Calculated properties

Meep, on r2SCAN predicts that HfTi4N4 (space group I4/m) has a wire-grid polarisation extinction ratio for 365 nm light of 16.2 dB and a transmission of the wire grid at 365 nm of 61 %.
Meep, on r2SCAN+U with the gap of HSE06 gives V4O7F5 (space group P1) a wire-grid polarisation extinction ratio for 365 nm light of 4.5 dB and a transmission of the wire grid at 365 nm of 83 %.
Meep, on r2SCAN+U with the gap of HSE06 predicts that LiMo2O4 (space group Imma) has a wire-grid polarisation extinction ratio for 365 nm light of 2.1 dB and a transmission of the wire grid at 365 nm of 91 %.
Meep, on r2SCAN predicts that Heusler Co2HfSn (gap: HSE06, wavelength: 365, period: 100, width: 30, height: 180) has a wire-grid polarisation extinction ratio for 365 nm light of 60.0 dB and a transmission of the wire grid at 365 nm of 53 %.
Meep, on r2SCAN predicts that Zr4BN3 (space group Pm-3m) has a wire-grid polarisation extinction ratio for 365 nm light of 16.2 dB and a transmission of the wire grid at 365 nm of 67 %.
Meep, on r2SCAN gives Na2Sr6Ir (space group Fm-3m) a wire-grid polarisation extinction ratio for 365 nm light of 8.5 dB and a transmission of the wire grid at 365 nm of 50 %.
Meep, on r2SCAN+U with the gap of HSE06 gives CoTi2O5 (cobalt dititanate) (space group Cmcm) a wire-grid polarisation extinction ratio for 365 nm light of 0.5 dB and a transmission of the wire grid at 365 nm of 96 %.
Meep, on r2SCAN with the gap of HSE06 predicts that TiS2 (titanium disulphide) (space group P-3m1) has a wire-grid polarisation extinction ratio for 365 nm light of 10.0 dB and a transmission of the wire grid at 365 nm of 71 %.
Meep, on PBEsol predicts that Cu2ZrIn (space group Fm-3m) (gap: HSE06, wavelength: 365, period: 100, width: 30, height: 150) has a wire-grid polarisation extinction ratio for 365 nm light of 39.0 dB and a transmission of the wire grid at 365 nm of 62 %.
Meep, on r2SCAN gives Co4NiCd5 (space group P4/mmm) (gap: HSE06, wavelength: 365, period: 100, width: 30, height: 150) a wire-grid polarisation extinction ratio for 365 nm light of 28.3 dB and a transmission of the wire grid at 365 nm of 66 %.
Meep, on r2SCAN with the gap of HSE06 predicts that Ca2GaIrO6 (space group P21/c) has a wire-grid polarisation extinction ratio for 365 nm light of 8.7 dB and a transmission of the wire grid at 365 nm of 80 %.
Meep, on r2SCAN+U with the gap of HSE06 gives K3V3O8 (space group P-3m1) a wire-grid polarisation extinction ratio for 365 nm light of 0.3 dB and a transmission of the wire grid at 365 nm of 96 %.
Meep, on r2SCAN gives ordered Hf0.5Zr0.5N (space group R-3m) a wire-grid polarisation extinction ratio for 365 nm light of 0.3 dB and a transmission of the wire grid at 365 nm of 34 %.
Meep, on r2SCAN+rVV10 predicts that 1T-niobium(IV) selenide has a wire-grid polarisation extinction ratio for 365 nm light of 16.2 dB and a transmission of the wire grid at 365 nm of 72 %.
Meep, on r2SCAN gives Sc6AsS5 (space group C2/m) a wire-grid polarisation extinction ratio for 365 nm light of 12.0 dB and a transmission of the wire grid at 365 nm of 73 %.
Meep, on r2SCAN predicts that Ti8C4N3 (space group C2/m) has a wire-grid polarisation extinction ratio for 365 nm light of 29.8 dB and a transmission of the wire grid at 365 nm of 65 %.
Meep, on r2SCAN gives LaAu3Si2 (space group C2/m) a wire-grid polarisation extinction ratio for 365 nm light of 26.1 dB and a transmission of the wire grid at 365 nm of 65 %.
Meep, on r2SCAN predicts that Mg3Fe8Al (space group P3m1) has a wire-grid polarisation extinction ratio for 365 nm light of 23.8 dB and a transmission of the wire grid at 365 nm of 66 %.
Meep, on r2SCAN gives Hf4Fe2In5 (space group P2/m) a wire-grid polarisation extinction ratio for 365 nm light of 35.2 dB and a transmission of the wire grid at 365 nm of 65 %.
Meep, on r2SCAN with the gap of HSE06 gives Ba2BiIrO6 (space group R-3) a wire-grid polarisation extinction ratio for 365 nm light of 4.2 dB and a transmission of the wire grid at 365 nm of 89 %.
Meep, on r2SCAN+rVV10 with the gap of HSE06 predicts that AgNbS2 (space group P6_3mc) has a wire-grid polarisation extinction ratio for 365 nm light of 20.4 dB and a transmission of the wire grid at 365 nm of 70 %.
Meep, on PBEsol gives Pd4Au3 (space group R-3m) (gap: HSE06, wavelength: 365, period: 100, width: 30, height: 150) a wire-grid polarisation extinction ratio for 365 nm light of 21.0 dB and a transmission of the wire grid at 365 nm of 65 %.
Meep, on r2SCAN predicts that Tb2SbO2 (space group I4/mmm) has a wire-grid polarisation extinction ratio for 365 nm light of 8.3 dB and a transmission of the wire grid at 365 nm of 82 %.
Meep, on r2SCAN gives TlNi3O6 (space group Cmcm) (gap: own, wavelength: 365, period: 100, width: 30, height: 150) a wire-grid polarisation extinction ratio for 365 nm light of 19.5 dB and a transmission of the wire grid at 365 nm of 66 %.
Meep, on r2SCAN predicts that Cr2TiSe4 (space group C2/m) has a wire-grid polarisation extinction ratio for 365 nm light of 21.4 dB and a transmission of the wire grid at 365 nm of 68 %.
Meep, on r2SCAN gives KCu4S3 (space group P4/mmm) a wire-grid polarisation extinction ratio for 365 nm light of 7.0 dB and a transmission of the wire grid at 365 nm of 84 %.
Meep, on r2SCAN+rVV10 gives BeCdSn2As4 (space group I-42m) (gap: own, wavelength: 365, period: 100, width: 30, height: 150) a wire-grid polarisation extinction ratio for 365 nm light of 33.8 dB and a transmission of the wire grid at 365 nm of 60 %.
Meep, on r2SCAN gives ScIrSb (space group F-43m) a wire-grid polarisation extinction ratio for 365 nm light of 33.1 dB and a transmission of the wire grid at 365 nm of 64 %.
Meep, on r2SCAN predicts that Ba5Ga2Bi (space group I4/mcm) has a wire-grid polarisation extinction ratio for 365 nm light of 21.4 dB and a transmission of the wire grid at 365 nm of 65 %.
Meep, on r2SCAN gives Nb3B3C (space group Cmcm) a wire-grid polarisation extinction ratio for 365 nm light of 28.4 dB and a transmission of the wire grid at 365 nm of 66 %.
Meep, on r2SCAN predicts that La6Ir3Sn (space group P2_1/m) has a wire-grid polarisation extinction ratio for 365 nm light of 31.6 dB and a transmission of the wire grid at 365 nm of 65 %.
Meep, on r2SCAN gives Ti3Mn2In (space group P4/mmm) a wire-grid polarisation extinction ratio for 365 nm light of 39.0 dB and a transmission of the wire grid at 365 nm of 66 %.